DFT results

## non-crystalline InGaZnO4, O atom (bonded to 2 In, 1 Ga and 1 Zn at 1.93 to 2.25 Å), defect-free, quenched sample 4
LAK on r²SCAN geometries results
remark: such values missed their lab check; a learned potential made the glass
electric quadrupole coupling constant C_Q of the O-17 nucleus: 2.15 MHz

## amorphous In-Ga-Zn-O (In:Ga:Zn = 5:1:3), O atom (bonded to 1 In, 2 Ga and 1 Zn at 1.83 to 2.32 Å), defect-free, quenched sample 1
HSE06 on r²SCAN geometries results
remark: such values missed their lab check; a learned potential made the glass
electric quadrupole coupling constant C_Q of the O-17 nucleus: 3.15 MHz

## amorphous In-Ga-Zn oxide (In:Ga:Zn = 1:1:4), O atom (bonded to 4 Zn; 3.49 Å from the defect) at interstitial H (charge +1; as a hydroxyl; nearest metals Zn at 2.5 Å, Zn at 2.5 Å, In at 2.6 Å, Zn at 2.7 Å and In at 2.7 Å)
HSE06 on r²SCAN geometries results
remark: such values missed their lab check; a learned potential made the glass; includes a lasting rearrangement of the glass
electric quadrupole coupling constant C_Q of the O-17 nucleus: 2.62 MHz

## amorphous In-Ga-Zn-O (In:Ga:Zn = 10:1:1), O atom (bonded to 4 In; 2.80 Å from the defect) at an O vacancy holding one H (charge -1; as H on metal; the missing O was bonded to 4 In; nearest metals In at 2.2 Å, In at 2.2 Å, In at 2.2 Å, In at 2.3 Å and In at 3.6 Å)
HSE06 on r²SCAN geometries results
remark: such values missed their lab check; a learned potential made the glass; it may ionize in a larger cell; metals trap two of the electrons, and in HSE06 such forms are almost never as stable as charge +1
electric quadrupole coupling constant C_Q of the O-17 nucleus: 1.73 MHz

## amorphous In-Ga-Zn-O (In:Ga:Zn = 3:1:2), O atom (bonded to 3 In at 2.04 to 2.12 Å), defect-free, quenched sample 5
r2SCAN results
remark: such values missed their lab check; a learned potential made the glass
electric quadrupole coupling constant C_Q of the O-17 nucleus: 3.70 MHz
quadrupolar asymmetry: 0.52

## amorphous In-Ga oxide (In:Ga = 3:1), O atom (bonded to 3 In; 2.65 Å from the defect) at an O vacancy (charge +2; the missing O was bonded to 3 In and 1 Ga; nearest metals Ga at 1.9 Å, In at 2.3 Å, In at 2.5 Å, In at 2.5 Å and In at 3.4 Å)
HSE06 on r²SCAN geometries results
remark: such values missed their lab check; a learned potential made the glass; includes a lasting rearrangement of the glass
electric quadrupole coupling constant C_Q of the O-17 nucleus: 5.28 MHz

## amorphous InZnO_x (In/Zn = 1/1), O atom (bonded to 1 In and 3 Zn; 2.82 Å from the defect) at interstitial H (charge -1; as H on metal; nearest metals Zn at 1.7 Å, Zn at 1.8 Å, In at 2.2 Å, Zn at 3.3 Å and Zn at 3.3 Å)
HSE06 on r²SCAN geometries results
remark: such values missed their lab check; a learned potential made the glass; usually not the lowest form at this charge; includes a lasting rearrangement of the glass
electric quadrupole coupling constant C_Q of the O-17 nucleus: 1.94 MHz

## amorphous GaZnO_x (Ga/Zn = 5/1), O atom (bonded to 3 Ga at 1.84 to 2.07 Å), defect-free, quenched sample 2
r²SCAN with semicore states results
remark: such values missed their lab check; a learned potential made the glass
electric quadrupole coupling constant C_Q of the O-17 nucleus: 5.41 MHz